Q: What does HSE06 hybrid DFT give for an interface-adjacent O vacancy for o-HfO2(100) on a-SiO2 (at a depth of 1.8 Å inside the orthorhombic HfO2, measured from interface 1, with 3 Hf nearest neighbours) (remark: one site in one model; a metastable level; this method missed its lab check)?
A: The ε(+1/0) above the valence band of orthorhombic-phase HfO2 is 3.97 eV, the (+1/0) transition level below the conduction band minimum of orthorhombic HfO2 is 2.06 eV, the (+1/0) charge transition level above the a-SiO2 VBM is 4.53 eV, the E_CBM(a-SiO2) − ε(+1/0) is 2.94 eV, the ε(0/-1) above the valence band of orthorhombic-phase HfO2 is 5.20 eV and the (0/-1) transition level below the conduction band minimum of orthorhombic HfO2 is 0.83 eV.